A neutral aluminum-on-cobalt antisite defect (AlCo) in TiCoAl4 [No. 38] (36-atom cell, from the pure elements) was studied in HSE06 (remark: doubtful: it includes the strain energy of another functional's geometry), where its formation enthalpy equals 0.2 eV.
Within LDA, the (100) facet of rutile-type iridium oxide (4.5 Å film) is found to have an electronic DOS in a window of about ±0.2 eV centered on the Fermi energy of 0.943 states/eV per atom.